First-principles data

crystal, space group, theory, result
CaAg4Al2, "I4/mmm, no. 139", DFT (r2SCAN), elastic constant C11 127 GPa; elastic constant C12 84.0 GPa; elastic constant C13 46.4 GPa; elastic constant C33 174 GPa; elastic constant C44 25.3 GPa; elastic constant C66 27.2 GPa
V3CAs, "Cmcm, no. 63", DFT (r2SCAN), elastic constant C44 47.4 GPa; elastic constant C55 121 GPa; elastic constant C66 146 GPa
Y3IrAl3Si2, P-62m, DFT (r2SCAN), elastic constant C11 181 GPa; elastic constant C12 54.0 GPa; elastic constant C13 68.5 GPa; elastic constant C33 219 GPa; elastic constant C44 106 GPa
AgSnO(AsO4), "C2/c, no. 15", DFT (r2SCAN), elastic constant C11 117 GPa; elastic constant C12 76.4 GPa; elastic constant C13 58.7 GPa; elastic constant C22 228 GPa; elastic constant C23 84.1 GPa; elastic constant C33 182 GPa
RbInTe2, "I4/mcm, no. 140", r²SCAN+rVV10, elastic constant C11 34.7 GPa; elastic constant C12 11.8 GPa; elastic constant C13 9.9 GPa; elastic constant C33 56.0 GPa; elastic constant C44 12.5 GPa; elastic constant C66 11.0 GPa
HfZrFeSi2, "C2/m, no. 12", DFT (r2SCAN), elastic constant C46 1.2 GPa
Ni2PdTiO6, "R3, no. 146", r²SCAN+U, elastic constant C15 14.8 GPa
SrAgP, "P6_3/mmc, no. 194", DFT (r2SCAN), elastic constant C11 143 GPa; elastic constant C12 48.4 GPa; elastic constant C13 28.9 GPa; elastic constant C33 83.5 GPa; elastic constant C44 33.7 GPa
Ca2CuAu2, Immm, DFT (r2SCAN), elastic constant C11 97.1 GPa; elastic constant C12 78.6 GPa; elastic constant C13 37.0 GPa; elastic constant C22 85.8 GPa; elastic constant C23 47.6 GPa; elastic constant C33 93.6 GPa
Sc4PSe2S, P2/m, DFT (r2SCAN), elastic constant C11 167 GPa; elastic constant C12 51.1 GPa; elastic constant C13 61.5 GPa; elastic constant C22 170 GPa; elastic constant C23 62.4 GPa; elastic constant C33 159 GPa
C10H16Ag2Br4N4, "P2_1/c, no. 14", r²SCAN+rVV10, elastic constant C44 7.3 GPa; elastic constant C55 8.0 GPa; elastic constant C66 4.5 GPa; elastic constant C15 3.7 GPa; elastic constant C25 1.8 GPa; elastic constant C35 0.3 GPa
Pr3Co3Ga, "Cmcm, no. 63", DFT (r2SCAN), elastic constant C44 17.2 GPa; elastic constant C55 11.4 GPa; elastic constant C66 20.7 GPa
Ba3Sb2O6, "P-1, no. 2", DFT (r2SCAN), elastic constant C45 -0.1 GPa; elastic constant C46 0.5 GPa; elastic constant C56 -3.9 GPa
Fe5Si, "P-3m1, no. 164", DFT (r2SCAN), elastic constant C11 294 GPa; elastic constant C12 135 GPa; elastic constant C13 87.1 GPa; elastic constant C33 386 GPa; elastic constant C44 51.4 GPa; elastic constant C14 -56.3 GPa
C16H12CdN10O6, "P-1, no. 2", r²SCAN+rVV10, elastic constant C24 4.2 GPa; elastic constant C25 -3.2 GPa; elastic constant C26 -2.0 GPa; elastic constant C34 -0.1 GPa; elastic constant C35 1.1 GPa; elastic constant C36 -0.9 GPa
CuCrAsO6, P42nm, r²SCAN+U, elastic constant C11 279 GPa; elastic constant C12 197 GPa; elastic constant C13 159 GPa; elastic constant C33 471 GPa; elastic constant C44 64.9 GPa; elastic constant C66 218 GPa